DFT results

We ran EV93 on K2Bi2O5 (space group P1, #1) (remark: doubtful) and found that its direction-averaged hole mass mh (harmonic mean) is 3.993 m_e.
When Sr2AlBiO6 (space group I4/m, #87) is calculated with PBEsol, the electron effective mass is 0.37 m_e.
We ran PET-OMat-S (machine-learned potential) on BaCuSiGe2 (space group I4mm) and found that its average volume per atom is 21.0 Å³ per atom.
We ran PBEsol on Co6In2CN (space group Fm-3m, #225) and found that its incompressibility is 229 GPa.
We ran r²SCAN+rVV10 on CoBiS4 (space group C2/m, #12) and found that its average volume per atom is 20.0 Å³ per atom.
When RuIn3 (space group P42/mnm, #136) ([001]–[110] shear strain: +3.6%) is calculated with r²SCAN, the calculated min. direct gap is 0.764 eV.
When Ca2Sn3Al (space group Cm, #8) is calculated with MACE-MPA-0 (machine-learned potential), the heat of formation is -0.40 eV/atom.
When LaIrGaN (space group P4/nmm, #129) is calculated with PET-OMAD-S (machine-learned potential) (remark: without LO-TO splitting), the highest optical phonon frequency at Γ is 634 cm-1.
When Na2Li2TiO4 (space group C2/m, #12) is calculated with r²SCAN, the calculated min. direct gap is 3.026 eV.
When V2WRh (space group P4/mmm, #123) is calculated with PBEsol, the average volume per atom is 13.8 Å³ per atom.
When LiO2Cl (space group Cmcm, #63) (at a pressure of 2 GPa) is calculated with r²SCAN+rVV10, the calculated min. direct gap is 3.534 eV.
We ran rev-vdW-DF2 on PdSnTe4 (space group C2/m, #12) and found that its lowest ω_opt(Γ) (< 0 if imaginary) is 50.47 cm-1.
When CsPdBr3 (space group C2/m, #12) is calculated with r²SCAN, the average volume per atom is 37.5 Å³ per atom.
When Ti3Mg2 (space group R-3m, #166) (-0.8% biaxial strain parallel to (0001)) is calculated with PBEsol+DMFT, the max. long-lived d moment (PM state) is 0.656 Bohr magnetons, the largest instantaneous d-shell magnetic moment is 1.846 Bohr magnetons and the quasiparticle mass renormalization is 1.491.
When AgCuCdSiSe4 (space group I-4, #82) is calculated with r²SCAN (remark: without LO-TO splitting), the highest optical phonon frequency at Γ is 400 cm-1.
When MgZr2Al (space group P4/mmm, #123) is calculated with r²SCAN, the average DOS within approximately ±0.2 eV of the Fermi level is 0.819 states/eV per atom, the avg. Fermi velocity vF is 3.300 10⁵ m/s, the polarization-averaged intraband plasma energy is 4.060 eV, the free-carrier plasma energy in the ab plane is 4.429 eV, the free-carrier plasma energy in the c direction is 3.197 eV and the direction-averaged ρλ is 12.01 10⁻¹⁶ Ω m².